At the N12 level, the Sr_{Y} defect in YP5 (yttrium pentaphosphide) in P21/m, #11 (1-in-6 replacement) shows a ΔE_sub of 1.3 eV.
According to AM05, the In_{Cd} defect (site 2 of 2) in Zn2CdS3 in Cm, #8 (1-in-6 replacement) (remark: doubtful: it includes the strain energy of another functional's geometry) has a ΔE_sub of 1.2 eV.
At the HSE06 level, Au substituting for Pt in LuPtAs in P63/mmc (1 in 12) (remark: doubtful) shows a ΔE_sub of 1.2 eV.
At the r2SCAN+rVV10 level, the As_{Si} defect in CoZrSi in P4/nmm, #129 (1-in-8 replacement) shows a ΔE_sub of -0.3 eV.
At the HSE06 level, the Te_{Br} defect in Ac2PH2Br in P-3m1, #164 (1-in-4 replacement) shows a ΔE_sub of 2.2 eV.
According to SevenNet-0+D3(BJ) (machine-learned potential), the O_{N} defect (next to 2 In, 3 Sc and 1 Y) in InSc2Y3N6 in Cm, #8 (1-in-12 replacement) has a ΔE_sub of -2.6 eV.
At the r2SCAN+D3(BJ)-ATM+SOC level, the Sn_{Ge} defect in Zr5Ge3 in P63/mcm, #193 (1-in-12 replacement) (remark: doubtful: it includes the strain energy of another functional's geometry) shows a ΔE_sub of 0.9 eV.
At the r2SCAN+SOC level, the Sn_{Mo} defect in MAX-phase GaMo2C (1-in-16 replacement) (remark: doubtful: it includes the strain energy of another functional's geometry) shows a ΔE_sub of 3.4 eV.
At the r²SCAN level, the Li_{Ag} defect in ZnAgYLa in F-43m, #216 (1-in-8 replacement) shows a ΔE_sub of 0.6 eV.
At the OFR2 level, the Mn_{Ge} defect (site 1 of 2) in Pd2Ge in P31m, #157 (1-in-9 replacement) (remark: doubtful: it includes the strain energy of another functional's geometry) shows a ΔE_sub of 1.7 eV.
According to HSE06, the Lu_{Sc} defect in a sheet of ScI3 (scandium iodide) (1-in-8 replacement) has a ΔE_sub of -0.4 eV.
At the r2SCAN+SOC level, the Ti_{Y} defect in InPdPtY in P63mc, #186 (1-in-8 replacement) (remark: doubtful: it includes the strain energy of another functional's geometry) shows a ΔE_sub of 1.8 eV.
At the r²SCAN level, the P_{S} defect (site 3 of 3) in ordered PbS0.75Se0.25 in Cmmm, #65 (1-in-12 replacement) shows a ΔE_sub of 2.0 eV.
According to SOGGA11, the Si_{C} defect (site 4 of 4) in ordered TiTa0.75Nb0.25C2 in P-1, #2 (1-in-16 replacement) (remark: doubtful: it includes the strain energy of another functional's geometry) has a ΔE_sub of 3.8 eV.
According to PBEsol, the Ga_{Si} defect in Cu5Si2S7 in P1, #1 (1-in-4 replacement) has a ΔE_sub of 0.2 eV.
According to r²SCAN, the Bi_{Ge} defect (next to 3 Ge and 1 Si) in ordered Ge0.25Si0.75 in Pm, #6 (1-in-8 replacement) has a ΔE_sub of 1.6 eV.